Computed values

α-FeSi2/Si(001) contact, with segregated Au by r2SCAN with HSE06 band edges (remark: this method failed its lab check) -> n-type Schottky barrier height 0.50 eV, p-type Schottky barrier height 0.62 eV
1L Bi2Se3 contacted by PtTe by r2SCAN+rVV10 -> unrelaxed separation energy per unit area 0.303 J m⁻², interfacial separation d_int 3.297 angstrom, work function Φ of the contact 4.777 eV, vacuum level shift on adding the 2D layer 0.179 eV
Pnma SrNbO3(100) on R-3m AgScO2(0001) by r2SCAN+rVV10 -> shortest distance across the interface 2.39 angstrom, interfacial dipole -0.43 eV
Be5Au on Si(111) by r2SCAN with HSE06 band edges (remark: this method failed its lab check) -> n-type Schottky barrier height 0.67 eV, p-type Schottky barrier height 0.45 eV